Computed values

Compound, Space group, Case, experiment, Method, Result
U2Pt5In4, P-3m1, no spin, -, r2SCAN, volumetric mass density 13.88 g/cm^3; E_coh 4.98 eV atom⁻¹; DOS at the Fermi level 1.614 per eV per atom
Ni3Pb2Se2 shandite, -, -, -, PBE, volumetric mass density 9.09 g/cm^3; energy relative to competing phases 83 meV per atom; E_coh 3.87 eV atom⁻¹; DOS at the Fermi level 0.61 per eV per atom
K2WO4, C2/m, -, density = 4.208 g/cm³ (monoclinic), r2SCAN, volumetric mass density 4.24 g/cm^3; energy relative to competing phases -105 meV per atom; E_coh 5.38 eV atom⁻¹
zinc manganese oxide (ZnMn3O4), P3m1, -, -, r2SCAN+U, volumetric mass density 4.72 g/cm^3; energy relative to competing phases 12 meV per atom
Sc2O3, Immm, no spin, "Sc2O3 (cubic, Ia-3): density = 3.91 g/cm³ (single crystal)", r2SCAN+U, volumetric mass density 3.65 g/cm^3
rutile-type TaO2, -, -, "density = 10 g/cm³ (tetragonal, 298 K)", r2SCAN, volumetric mass density 10.06 g/cm^3; energy relative to competing phases 83 meV per atom; E_coh 7.32 eV atom⁻¹; DOS at the Fermi level 0.38 per eV per atom
KMnO2, Pmc21, -, -, r2SCAN+U+rVV10, volumetric mass density 4.03 g/cm^3
WRuSn, F-43m, -, -, r2SCAN, volumetric mass density 11.92 g/cm^3; energy relative to competing phases 196 meV per atom; E_coh 5.74 eV atom⁻¹
LiNdSeS, R3m, -, -, r2SCAN, volumetric mass density 4.62 g/cm^3; energy relative to competing phases 15 meV per atom
silver iodide (AgI), Pnma, -, AgI (cubic): density = 5.67 g/cm³; AgI (phase not stated): cohesive energy = 2.3 eV per atom, r2SCAN, volumetric mass density 5.72 g/cm^3; energy relative to competing phases 35 meV per atom; E_coh 2.34 eV atom⁻¹
tantalum oxide (TaO), Pm-3m, no spin, -, PBE, volumetric mass density 12.93 g/cm^3; E_coh 7.59 eV atom⁻¹; DOS at the Fermi level 0.30 per eV per atom
scandium aluminum silicide (ScAlSi), P4/nmm, -, -, r2SCAN, volumetric mass density 3.23 g/cm^3; energy relative to competing phases 105 meV per atom; E_coh 4.61 eV atom⁻¹; DOS at the Fermi level 0.45 per eV per atom
KAgNiF6, F-43m, -, -, r2SCAN, volumetric mass density 4.43 g/cm^3; E_coh 3.53 eV atom⁻¹
potassium nickel osmium oxide (K2NiOsO6), Fm-3m, -, -, r2SCAN, volumetric mass density 5.90 g/cm^3; energy relative to competing phases 42 meV per atom; E_coh 4.54 eV atom⁻¹
potassium rhenium oxide (KReO4), Cmcm, -, "KReO4 (tetragonal, I41/a): density = 4.68 g/cm³", r2SCAN, volumetric mass density 4.27 g/cm^3; E_coh 5.30 eV atom⁻¹
cobalt ruthenium fluoride (CoRuF6), R-3, -, -, PBE, volumetric mass density 4.18 g/cm^3; energy relative to competing phases -51 meV per atom; E_coh 4.09 eV atom⁻¹; DOS at the Fermi level 0.80 per eV per atom